{"formula": "orthorhombic AsAuNaRb", "sg": "No. 40", "xc": "r2SCAN+D4", "remark": "without LO-TO splitting", "highest zone-center phonon frequency [cm-1]": 217}
{"formula": "triclinic Cl₅CoFSn", "sg": "No. 1", "xc": "DFT (PBEsol)", "remark": "without LO-TO splitting", "highest zone-center phonon frequency [cm-1]": 385}
{"formula": "CuAu-ordered CuAlSe2", "sg": "P-4m2", "xc": "vdW-DF-cx", "remark": "without LO-TO splitting", "highest zone-center phonon frequency [cm-1]": 373}
{"formula": "tetragonal Ru₃Zr₅", "sg": "No. 123", "case": "keeping the Ti₅Ru₃ lattice", "xc": "DFT (r2SCAN)", "remark": "without LO-TO splitting", "highest zone-center phonon frequency [cm-1]": 308}